| formula | space group | case | functional | remark | result |
|---|---|---|---|---|---|
| SiCl3I(ads) → SiCl2I(ads) + Cl(ads) on Si-terminated IrSi(011) (axes b < a < c) | - | - | r2SCAN+rVV10//rev-vdW-DF2 | the same calculation in rev-vdW-DF2 missed its lab check; further bonds break past the saddle | energy barrier for the surface reaction from the adsorbed initial state 0.68 eV; ETS relative to the gas-phase reactant -0.01 eV |
| In-Ga-Zn oxide (amorphous, 1:3:6 metal atomic ratio) | - | O atom (bonded to 1 In, 1 Ga and 2 Zn; 2.99 Å from the defect) at an O vacancy holding one H (charge +1; as H on metal; the missing O was bonded to 1 In, 1 Ga and 2 Zn; nearest metals Ga at 1.9 Å, Zn at 2.0 Å, Zn at 2.4 Å, In at 2.8 Å and Zn at 3.6 Å) | r2SCAN | not checked against measurements; a learned potential made the glass; without the cell's charged background, about 0.2 eV higher per unit of positive charge; with the core hole its sign may differ | O 1s XPS binding energy shift (initial-state approximation) referenced to the mean of all O sites in the defect-free film 0.63 eV; initial-state O 1s core-level shift (CLS) from the same atom's binding energy in the pristine structure 0.11 eV |
| amorphous Si3N4 surface with 4.3 NH2 nm⁻² and 4.3 NH nm⁻² | - | reaction N-H* + MoCl5 → N-MoCl4* + HCl at a full inhibitor layer of CF3C2H4SH (bound by CF3C2H4SH + NH2* → C3H4SF3* + NH3; 3.4 per nm²), at a gas pressure of 10 Pa, in a 1.16 nm² simulation cell | transition-state theory on optB88-vdW//r2SCAN+rVV10 | not checked against measurements; from a constrained structure, not a true saddle; its edge-sharing tetrahedra may be unusually reactive; one patch of a glass that a learned potential made; the separated products may be too high; the slab has a lower form; with estimated vibrations | log10 of the net rate per site in s⁻¹ at 250 °C, ignoring competing reactions -7.8; log10 of the net rate per site in s⁻¹ at 400 °C, ignoring competing reactions -6.5; log10 of the net rate per site in s⁻¹ at 550 °C, ignoring competing reactions -5.7 |
| Co + Tl system (two neutral atoms in free space) | - | lowest-energy state found, with respect to the isolated atoms | scalar-relativistic PBE0 | not checked against measurements; lacks spin-orbit coupling, which matters here | interaction energy at a separation of 1.6 Å 13.47 eV; interaction energy at a separation of 1.8 Å 4.881 eV; interaction energy at a separation of 2 Å 1.019 eV; interaction energy at a separation of 2.2 Å -0.676 eV; interaction energy at a separation of 2.4 Å -1.345 eV |
| gaseous TaCl4(SMe) | - | name: tetrachloro(methanethiolato)tantalum | ωB97M-V//ωB97X-D3(BJ) | - | contribution of tantalum 5d atomic orbitals to the molecular orbital holding the excess electron in the relaxed anion 70 %; contribution of chlorine 3p atomic orbitals to the molecular orbital holding the excess electron in the relaxed anion 19 %; proportion of the additional electron's orbital in the relaxed negative ion not described by the free atoms' occupied shells 7 %; RMS radius of the excess-electron orbital in the relaxed anion 1.8 Å |
| gaseous Sn(OAc)2 | - | name: bis(acetato)tin | PBE0-D3(BJ)//ωB97X-D3(BJ) | not checked against measurements | vertical ionization energy 9.04 eV; adiabatic ionization potential 8.60 eV; adiabatic electron affinity (AEA) for forming the rearranged anion 0.76 eV; VDE of the rearranged anion 1.78 eV |
| α-quartz O2Si | - | S incorporated on the O sublattice, M_tot = 0 μ_B at q = +2, M_tot = 1 μ_B at q = +1 | r2SCAN | it has rearranged away from the named sites; the same atoms are lower as another defect; one vibration describes it poorly; one charge would lose its carrier to a band; such values missed their lab check | 1D effective phonon energy ħΩ, charge +2, +2/+1 CCD 34 meV; HR factor, q = +1, starting at the q = +2 geometry 190; 1D effective phonon energy ħΩ, charge +1, +2/+1 CCD 17 meV; 0 K emission peak width (FWHM) for capture of a CBM electron by the +2 charge state 0.78 eV |
| freestanding (110)-oriented film of rocksalt AlN (Fm-3m, 3 cation layers thick) | - | unpassivated | r2SCAN+rVV10 | not checked against measurements; unsure, as the film's gap is nearly or fully closed in r2SCAN+rVV10 | E_surf (mean of both faces) 4.12 J/m2; excess energy over wurtzite bulk (P63mc) 2258.4 meV per cation; abs. face-to-face vacuum-level offset 0.00 eV |
| aqueous cleavage of the Si-O bond of SiH(OH)2-OSiH3 (a cluster model of hydrogen silsesquioxane) by water (helped by H3PO4) | - | extra explicit waters: 3, etchant: 1 M, mechanism: associative | ωB97M-V/C-PCM//B3LYP-D4 | this method missed its lab check | ΔG(separated reactants → reactant complex) at 25 °C 10.8 kJ/mol; Gibbs free energy of the first intermediate (adduct) relative to the separated reactants at 25 °C 57.1 kJ/mol; ΔG(separated reactants → adduct Int2) at 25 °C 83.7 kJ/mol; ΔG(separated reactants → product complex) at 25 °C 33.5 kJ/mol |
| HfO2 on InGa3Zn2O8 (both amorphous) | - | Hf atom (bonded to 6 O at 2.02 to 2.29 Å; 2.2 Å from the defect's centre; 5.0 Å into the amorphous HfO2 from the interface) at an O vacancy (charge +2; 5.8 Å into the amorphous HfO2 from the interface) in a stack | PBEsol ΔSCF on HSE06 geometries | atoms' shifts narrowly missed their lab check; one small model of the interface; the frozen core made Hf's shifts 21% too large in test molecules | ΔEB(Hf 4f) referenced to the average line position inside the a-HfO2 layer without the defect 0.15 eV; Hf 4f core-level shift in the initial-state approximation, relative to the average for atoms inside the amorphous HfO2 in the absence of the defect 0.13 eV; final-state contribution to the Hf 4f core-level shift relative to the mean line inside defect-free amorphous HfO2 0.02 eV |
| single Mo adatom on a 1-ML pseudomorphic Zn overlayer on Cu(100) | - | - | PBEsol | not checked against measurements; the adatom is metastable, as it's lower once it enters or rearranges the surface; the adatom is partly embedded, or the surface buckles under it; the added element's arrangement is assumed | surface migration energy by the hopping mechanism, easiest direction 0.421 eV |
| vapor-phase elimination of atomic F from CF2Br2 to give CFBr2 | - | - | ωB97M-V//ωB97X-D3(BJ) | not checked against measurements | bond dissociation energy (BDE) at 0 K 4.90 eV |
| a-InZnO (In:Zn = 5:1) | - | O atom (of a hydroxyl; neighbours Zn at 2.03 Å (which has 5 O), In at 2.15 Å (5 O), In at 2.30 Å (6 O); H at 0.966 Å; 0.97 Å from the defect) at an O vacancy holding two H (charge +2; as one H on metal and a hydroxyl; the missing O was bonded to 4 In and 1 Zn; nearest metals Zn at 2.0 Å, In at 2.3 Å, In at 2.6 Å, In at 2.7 Å and In at 2.8 Å) | HSE06 ΔSCF on r2SCAN geometries | a learned potential made the glass; without the cell's charged background, about 0.2 eV higher per unit of positive charge | EB(O 1s) − ⟨EB(O 1s, defect-free film)⟩ 1.82 eV |
| dangling bond on a Ge atom bound to three Si atoms in the vicinity of the unstrained Si0.75Ge0.25(001)–SiO2 interface | - | 0.5 Å into the Si0.75Ge0.25 from interface 2, total charge 0, reaction: Ge• + H2 → Ge-H + H | r2SCAN | one path at one site in one model; the released atom ends up bonded, not free; the reactants have a lower arrangement; the same calculation in HSE06 missed its lab check | energy change from the isolated neutral dangling bond and gaseous H2 to the initial state 0.77 eV |
| BN | F-43m | in tension along [100], other stresses relaxed | r2SCAN | - | Young's modulus E in the linear elastic regime 763 GPa |
| Mg-doped wurtzite Al0.67Sc0.33N with 12.5% cation substitution and compensating N vacancies on 4.17% of N sites | - | 0 GPa, Al26Sc16Mg6N46 quasirandom supercell, single configuration | r2SCAN | - | stiffened longitudinal acoustic velocity along c 8.13 km s⁻¹ |